DFT results

r2SCAN+rVV10 run on AsPdS (Pbcn, #60) finished: formation energy relative to the convex hull = 50 meV/atom, cohesive energy E_c = 3.90 eV/atom, volumetric mass density = 6.00 g/cm3
r2SCAN+rVV10 run on AsLaTe (Pnma, #62) finished: bulk-to-shear modulus ratio = 1.64, compressional wave velocity = 4.17 km s⁻¹, shear sound velocity = 2.41 km s⁻¹, mean sound speed = 2.68 km s⁻¹, Debye temperature θ_D = 261 K, glass limit of κ_lat = 0.54 W/(m K)